First-principles data

Formula  Symmetry  Case  Theory  Result
BeZnSe2  P-4m2  +2% uniaxial strain along [001]  SOGGA  strain energy Es 1.638 meV/atom; stress along the uniaxial loading direction (positive for tension) 1.451 GPa
wurtzite aluminum phosphide  -  -0.8% biaxial strain in the (0001) plane  PET-OMat-S (machine-learned potential)  strain energy Es 1.630 meV/atom; average in-plane stress (σxx + σyy)/2 (tensile > 0) -1.574 GPa
BiCuSeO  P4/nmm, #129  +1.5% biaxial strain in the (001) plane  DFT (PBEsol)  strain energy Es 3.193 meV/atom; average in-plane stress (σxx + σyy)/2 (tensile > 0) 1.977 GPa
ordered In₀.₅Ga₀.₅YN₂  R3m, #160  +2.4% uniaxial strain along [11-20]  DFT (r2SCAN)  strain energy Es 3.266 meV/atom; stress along the uniaxial loading direction (positive for tension) 2.659 GPa
Nb₂Pd₃  Immm, #71  +1.5% uniaxial strain along [010]  MACE-MPA-0 (machine-learned potential)  strain energy Es 1.681 meV/atom; stress along the uniaxial loading direction (positive for tension) 2.270 GPa
calcium oxide (CaO)  -  +1.6% uniaxial strain along [110], other dimensions held  rev-vdW-DF2  strain energy Es 2.323 meV/atom; stress along the uniaxial loading direction (positive for tension) 3.275 GPa
ZnTlAlSe₃Te  P1, #1  -1% biaxial strain in the (001) plane  DFT (PBEsol)  strain energy Es 1.042 meV/atom; average in-plane stress (σxx + σyy)/2 (tensile > 0) -0.627 GPa
InGa₅P₅Sb  P3m1, #156  -1.2% biaxial strain in the (0001) plane  DFT (PBEsol)  strain energy Es 3.414 meV/atom; average in-plane stress (σxx + σyy)/2 (tensile > 0) -2.068 GPa
Bi4SOSe2Cl4  Cm  +4.5% uniaxial strain along [001], other dimensions held  r²SCAN+D3(BJ)  strain energy Es 4.298 meV/atom; stress along the uniaxial loading direction (positive for tension) 1.063 GPa
rhombohedral aluminum carbide  -  +3.6% shear strain between [0001] and [11-20]  DFT (r2SCAN)  strain energy Es 5.381 meV/atom; shear stress 4.175 GPa
ordered Si₀.₅Ge₀.₅  Fmmm, #69  -1.5% biaxial strain in the (001) plane  DFT (PBEsol)  strain energy Es 4.337 meV/atom; average in-plane stress (σxx + σyy)/2 (tensile > 0) -2.126 GPa
Al3GaP2As2  Amm2  -0.8% uniaxial strain along [100]  r²SCAN-L  strain energy Es 0.705 meV/atom; stress along the uniaxial loading direction (positive for tension) -1.067 GPa
cristobalite-type PNO  I2₁2₁2₁, #24  -3% biaxial strain in the (010) plane, other dimensions held  PET-MAD-S 1.6 (machine-learned potential)  strain energy Es 13.61 meV/atom; average in-plane stress (σxx + σyy)/2 (tensile > 0) -6.240 GPa
CsK₂InCl₆  R3, #146  +1% biaxial strain in the (0001) plane  DFT (r2SCAN)  strain energy Es 0.500 meV/atom; average in-plane stress (σxx + σyy)/2 (tensile > 0) 0.230 GPa
calcite-type GaBO3  R-3c  +1.6% uniaxial strain along [0001], other dimensions held  PET-MAD-S 1.6 (machine-learned potential)  strain energy Es 1.936 meV/atom; stress along the uniaxial loading direction (positive for tension) 4.426 GPa
BeHg₄Se₅  I-4, #82  -2% biaxial strain in the (001) plane  vdW-DF2  strain energy Es 2.946 meV/atom; average in-plane stress (σxx + σyy)/2 (tensile > 0) -0.787 GPa
barium yttrium oxide (BaY₂O₄)  Fd-3m, #227  +2.25% biaxial strain in the (110) plane  DFT (PBEsol)  strain energy Es 8.812 meV/atom; average in-plane stress (σxx + σyy)/2 (tensile > 0) 3.818 GPa
PtNi3  R-3m  +3% shear strain between [1-100] and [0001]  PET-OMat-S (machine-learned potential)  strain energy Es 2.928 meV/atom; shear stress 2.606 GPa
Li₄RaSb₂  R-3m, #166  +1% biaxial strain in the (0001) plane, other dimensions held  DFT (r2SCAN)  strain energy Es 1.263 meV/atom; average in-plane stress (σxx + σyy)/2 (tensile > 0) 0.770 GPa
AgAuBr₂Cl₂  P-1, #2  -1.5% biaxial strain in the (001) plane  r²SCAN+D3(BJ)  strain energy Es 0.756 meV/atom; average in-plane stress (σxx + σyy)/2 (tensile > 0) -0.320 GPa
K3Zn2F7  I4/mmm  +2.4% biaxial strain in the (100) plane, other dimensions held  DFT (PBEsol)  strain energy Es 6.458 meV/atom; average in-plane stress (σxx + σyy)/2 (tensile > 0) 2.729 GPa
ordered Sn₀.₅Ge₀.₅O  P4mm, #99  -4.5% biaxial strain in the (001) plane, other dimensions held  rVV10  strain energy Es 46.10 meV/atom; average in-plane stress (σxx + σyy)/2 (tensile > 0) -10.64 GPa
cubic potassium tantalate  -  +3.6% shear strain between [110] and [001]  DFT (PBEsol)  strain energy Es 5.106 meV/atom; shear stress 3.591 GPa
KAgC₂  P4/mmm, #123  -2.25% biaxial strain in the (110) plane  PET-OMat-S (machine-learned potential)  strain energy Es 13.27 meV/atom; average in-plane stress (σxx + σyy)/2 (tensile > 0) -4.006 GPa